ordered Mg0.5Zn0.5O, (010)-oriented slab, t_film ≈ 11 Å, surface ∥ parent {10-10}_hex, Sn replacing the outermost Mg by HSE06@PBE → ionization potential (IP) 6.10 eV
orthorhombic MoO3, ultrathin sheet, 2-layer by vdW-DF2 → ionization potential (IP) 8.66 eV; vs experimental value: MoO3 (Pnma): ionisation energy 9.5 eV
CsBiF6 (space group R-3), (11-20) surface, 8.2 Å film by r²SCAN+rVV10 → ionization potential (IP) 10.13 eV
AgBi2S3Br (space group P21/m), (010) surface, 4.0 Å film by PBE+D3(BJ) → ionization potential (IP) 5.48 eV
Cd2STe (space group R3m), (11-20) surface, 4.4 Å film by rSCAN → ionization potential (IP) 6.00 eV
MgCdZn2O4 (space group P3m1), (11-20) surface, 5.0 Å film by GGA-PBE → ionization potential (IP) 5.69 eV
HfO2 (space group Pca21), (100) surface, 7.9 Å film by GGA-PBE → ionization potential (IP) 7.07 eV
zinc-blende AlP (space group F-43m), (110) surface, 17.5 Å film by GGA-PBE → ionization potential (IP) 5.70 eV
BaSrTiHfO6 (space group I-4), (100) surface, 5.7 Å film by GGA-PBEsol → ionization potential (IP) 4.92 eV
AlO3Y(11-20) surface (space group R-3c, rhombohedral), 5.3 Å thin film by GGA-PBEsol → ionization potential (IP) 6.39 eV
Al2PSb (space group Cm), (010) surface, 8.3 Å film by HSE06@PBE → ionization potential (IP) 5.59 eV
hexagonal GaN(11-20) surface, 4.8 Å thin film by GGA-PBEsol → ionization potential (IP) 5.66 eV; vs experimental value: GaN (P63mc): ionisation energy 7.5 eV (p-type; sum of electron affinity and band gap)
ordered GeSe0.75Te0.25, ultrathin sheet by GGA-PBEsol (remark: doubtful: the k-mesh, or the interpolation on it, may be too coarse) → ionization potential (IP) 4.23 eV
rocksalt PbTe(001) surface, 9.7 Å thin film by HSE06@PBE → ionization potential (IP) 4.80 eV; vs experimental value: PbTe (Fm-3m): ionisation energy 5 eV (photoemission threshold)
BN, B-site Ge in a sheet, 1 of 16 replaced by HSE (remark: doubtful) → ionization potential (IP) 5.78 eV
Br2Pb (space group P6_3mc, hexagonal), ultrathin sheet, 1-layer-thick film by HSE06@PBE → ionization potential (IP) 7.61 eV
hexagonal SZn(10-10) surface, 6.6 Å thin film by HSE06@PBE → ionization potential (IP) 6.78 eV; vs experimental value: SZn (phase not stated): ionisation energy 7.5 eV (photothreshold)
gamma-GaSe, ultrathin sheet, 3-layer by HSE06@PBE → ionization potential (IP) 5.73 eV; vs experimental value: GaSe (phase not stated): ionisation energy 5.4 eV
ClNa, (001)-oriented slab, approx. thickness 14 Å, Li instead of the outermost Na by HSE06@PBE → ionization potential (IP) 8.16 eV
As2Se3 (space group R-3m, rhombohedral), ultrathin sheet, 1-layer-thick film by r²SCAN+rVV10 → ionization potential (IP) 5.48 eV
alpha-O3W(100) surface (space group P4/ncc, tetragonal), 13.2 Å thin film by GGA-PBEsol → ionization potential (IP) 8.62 eV
cubic AsGa(110) surface, 8.0 Å thin film by HSE → ionization potential (IP) 5.36 eV; vs experimental value: ionisation energy 5.47 eV (single crystal, (110) face, cleaved surface, photoelectric yield spectra)
thortveitite (O7Sc2Si2), (110) surface plane, 5.1 Å thin film by GGA-PBEsol → ionization potential (IP) 7.01 eV
N2OSi2(010) surface (space group Cmc2_1, orthorhombic), 11.1 Å thin film by r²SCAN → ionization potential (IP) 6.79 eV
ordered In0.5Ga0.5S (space group R3m, rhombohedral), ultrathin sheet, 1-layer-thick film by SCAN (remark: doubtful) → ionization potential (IP) 6.82 eV
ordered W0.5Mo0.5O2 (space group Cm, monoclinic), ultrathin sheet, 1-layer-thick film by PBE+D3(BJ) → ionization potential (IP) 6.57 eV
AlNbO4(010) surface (space group Cmmm, orthorhombic), 9.7 Å thin film by HSE → ionization potential (IP) 8.12 eV
RbBSe3 (space group P21/c), (001) surface, 5.9 Å film by HSE06@PBE → ionization potential (IP) 5.23 eV
AsF6Rb(11-20) surface (space group R-3, rhombohedral), 11.4 Å thin film by LAK → ionization potential (IP) 9.98 eV
Cs2O(11-20) surface (space group R-3m, rhombohedral), 10.7 Å thin film by revPBE → ionization potential (IP) 1.95 eV
3C-CSi(110) surface, 6.2 Å film with H-terminated surfaces by GGA-PBE → ionization potential (IP) 5.17 eV
orthorhombic CaCl2 (space group Pnnm), (010) surface, 13.0 Å film by r²SCAN → ionization potential (IP) 8.14 eV